First-principles data

Calculations on a Ca antisite on the Sn site in ilmenite-type calcium stannate with HSE (remark: further charges may be stable) yield an acceptor level (0/-) above E$_{v}$ of 0.82 eV, an acceptor level (0/-) below E$_{c}$ of 3.97 eV, a double acceptor level (-/2-) above E$_{v}$ of 1.62 eV and a double acceptor level (-/2-) below E$_{c}$ of 3.18 eV. With r²SCAN, we obtain for the (201) surface plane of ZnAl$_{4}$O$_{7}$ (C2/c) (terminated by Al over O, Al and 2 O, from the bulk band edges) an EA of 2.88 eV. Calculations on a Sn antisite on the Zn site in kesterite Ag$_{2}$ZnSnTe$_{4}$ with HSE (remark: further charges may be stable) yield a double donor level (2+/+) above E$_{v}$ of 0.39 eV, a double donor level (2+/+) below E$_{c}$ of 0.49 eV, a donor level (+/0) above E$_{v}$ of 0.60 eV and a donor level (+/0) below E$_{c}$ of 0.28 eV. Calculations on Ga on Sn's site in MgGa2SnAs4 (I-42m) (in the growth that favours it most) with r2SCAN+rVV10 with HSE06 band edges yield a defect formation energy with E$_{F}$ halfway between the VBM and CBM of 0.43 eV.